First-principles data

reaction MoH2Cp2* → MoHCp2* + H* on Mo(321) precovered with 10.8 NH per nm², in-plane cell area 1.67 nm² | rev-vdW-DF2 (remark: this method missed its lab check on clean surfaces' barriers; a pose with a barely broken bond is lower; an adsorbed state may be short-lived; no saddle, as the path falls straight to the products) | energy barrier of the proposed pathway from the adsorbed reactant: 0.16 eV